Calculated properties

Y4Rh3 (R-3m) | DFT-PBEsol | ρ 7.21 g/cc | ΔE vs. competing phases 21 meV atom⁻¹ | D(E$_F$) 0.46 per eV per atom
Ca2AuO3 (C2/m) | DFT-r2SCAN | calculated Kane energy parameter of the lowest vertical band-to-band transition 1.94 eV
ScNi$_2$B$_2$C (P4/mmm, No. 123), (111) face, no spin | DFT-r2SCAN | surface energy σ 1.7 J/m²
Ni$_2$Cr$_2$Ti$_2$O$_9$ (P$\bar{3}$c1, No. 165) | r²SCAN+U | volume 10 Å³ per atom
Li$_{12}$Ca$_2$La$_2$Te$_3$ (P4/nmm, No. 129), wavelength: 800, thickness: 10 | PBEsol, from the optical spectrum | free-carrier plasma energy 3.47 eV
Sc$_3$AlB$_8$ (P6/mmm, No. 191), spin-orbit: if heavy | phonons alone in r²SCAN, at 300 K | intrinsic (phonon-limited) resistivity ρ at 300 K 16.78 μΩ cm | r2SCAN electron mean free path at 300 K, including any spin-orbit correction 10.1 nm
Li3SrN3 (P1), (001) surface | DFT-r2SCAN | surface energy σ 0.6 J/m²
Li$_2$LaScCd$_2$Sb$_2$As$_2$ (P$\bar{3}$m1, No. 164), temperature: 300, bands: hse06, doping: 20 | Boltzmann transport with scattering in proportion to the density of states (r²SCAN's bands fitted to HSE06's, with spin-orbit coupling) | Seebeck coefficient at 300 K and an electron concentration of 10²⁰ cm⁻³ with a scattering rate proportional to the density of states -144 μV/K | S (p = 10²⁰ cm⁻³, T = 300 K, τ⁻¹ ∝ DOS) -17 μV/K